{"formula": "reaction CH3C(CH2)CHC(CH3)CH2O* + O* → CH3C(CH)CHC(CH3)CH2O* + OH* on the Ru(10-11) surface", "xc": "rev-vdW-DF2", "carbon-hydrogen distance in the activated complex (bond being broken) [Å]": 1.49, "TS H···O distance (bond formation) [Å]": 1.35, "magnitude of the TS imaginary frequency with the slab atoms held fixed [cm^-1]": 1627, "net charge on the adsorbate at the saddle point (Bader partitioning) [e]": -1.65, "ZPVE correction to the forward barrier height [eV]": -0.14}